First-principles data

| Formula | Space group | System | Theory | Remark | Electron affinity (EA) [eV] | expt. |
|---|---|---|---|---|---|---|
| triclinic Ge2Sb2Te5 | P-1 | (110) surface, thickness t = 10.1 Å | PBE | - | 4.4 | - |
| wurtzite MgTe | P6_3mc | (10-10) surface, thickness t = 11.9 Å | LDA | - | 3.8 | - |
| rhombohedral Pb4S3Se | R-3m | (10-10) surface, thickness t = 3.6 Å | PBEsol | - | 3.7 | - |
| wurtzite ZnS | P63mc | (10-10) surface, 9.8 Å film | PBE | - | 3.6 | ZnS (cubic, F-43m): electron affinity = 3.9 eV (298 K) |
| trigonal NaLi5P2 | P3m1 | (11-20) surface, thickness t = 6.5 Å | LDA | - | 2.7 | - |
| rhombohedral Cd2AsPSe6 | R3 | atomically thin sheet, thickness of 4 layers | LDA | doubtful | 5.4 | - |
| ZrNI | R-3m | sheet, 1 layer | PBE+D3(BJ) | - | 4.4 | - |
| monoclinic Sc3AlN4 | C2/m | (010) surface, thickness t = 4.6 Å | r2SCAN | - | 3.0 | - |
| orthorhombic HfO2 | Pca2_1 | (100) surface, thickness t = 10.4 Å | PBE0@PBE | - | 2.1 | HfO2 (phase not stated): electron affinity = 2.5 eV |
| PbSnSTe | R3m | (11-20) surface, 6.6 Å film | PBE0@PBE | - | 3.6 | - |
| monoclinic Sn2SSe3 | Pm | atomically thin sheet, thickness of 2 layers | PBE+D3(BJ) | doubtful | 5.4 | - |
| anti-CdCl2-type Cs2O | - | (11-20) surface, thickness t = 6.2 Å | optB88-vdW | - | 1.9 | Cs2O (R-3m): electron affinity = 0.6 eV (approximate) |